| Formula | Space group | System | Functional | Surface energy referenced to the bulk and molecular H$_{2}$ [J/m2] |
|---|---|---|---|---|
| SiGe(0 1 0) slab | Cm | hydrogen-terminated film, 7.9 Å thick | DFT (PBEsol) | 0.268 |